monoclinic Rh4Ge2SbP (Pm)
functional: r2SCAN
ρ_calc: 9.37 g/cm^3
decomposition energy (negative if stable): 30 meV atom⁻¹
atomization energy per atom: 5.04 eV atom⁻¹
electronic density of states at the Fermi level N(EF): 0.15 per eV per atom

InP containing 10^16.72 Zn atoms/cm³, grown at 850 °C and anion richness 0.48 (0 = anion-poor, 1 = anion-rich)
functional: HSE (33% exact exchange) with charged-cell correction
acceptor energy level: 0.0341 eV

trigonal Cs6PdAu2 (P-31m)
functional: r2SCAN+rVV10
V/N: 65.2 Å3/atom

Pt3In2 (P63/mmc)
functional: PBE
heat of formation: -0.48 eV atom⁻¹

Na2Be3S4 (P-4m2)
functional: HSE06
calculated direct gap Eg^dir: 3.66 eV

GaAs containing 10^17.05 Mg atoms/cm³, grown at 800 °C and anion richness 0.7 (0 = anion-poor, 1 = anion-rich)
functional: VASP (PBEsol)
log10 of the hole concentration in cm⁻³: 17.05
acceptor energy level: 0.0202 eV
decimal logarithm of the solubility in atoms per cubic centimetre: 19.68
supersaturation of the dopant: -0.770 eV

tetragonal SrIr2Si2 (I4/mmm)
functional: PBE
heat of formation: -0.86 eV atom⁻¹

NbMoO5Cl (Pm), (012) surface
functional: HSE06, with the vacuum from r2SCAN+rVV10
IP_HSE06: 9.07 eV
depth of the HSE06 conduction band edge below the vacuum level at the most stable surface: 5.90 eV

hexagonal Lu2Ni2I (P6_3/mmc)
functional: r2SCAN+rVV10
ρ_calc: 9.10 g/cm^3
decomposition energy (negative if stable): 76 meV atom⁻¹
atomization energy per atom: 4.76 eV atom⁻¹
electronic density of states at the Fermi level N(EF): 0.70 per eV per atom

monoclinic Ho2LuNi2 (C2/m)
functional: r2SCAN
V/N: 21.4 Å3/atom

hexagonal ZrRu6P4 (P-6m2)
functional: PBEsol
heat of formation: -0.79 eV atom⁻¹

orthorhombic LiLa2Rh2 (Immm)
functional: r2SCAN
heat of formation: -0.59 eV atom⁻¹

rhombohedral MgNiO3 (R-3)
functional: r2SCAN+U
heat of formation: -1.66 eV atom⁻¹

tetragonal BaIr4B4 (1 0 0) surface (P4_2/n)
functional: PBE
surface energy γ: 1.36 J/m²

cubic LiPaN2 (Fm-3m)
functional: HSE06
calculated direct gap Eg^dir: 2.89 eV

SnO containing 10^17.5 Li atoms/cm³, grown at 400 °C and anion richness 1 (0 = anion-poor, 1 = anion-rich)
functional: HSE (33% exact exchange) with charged-cell correction
acceptor energy level: 0.0606 eV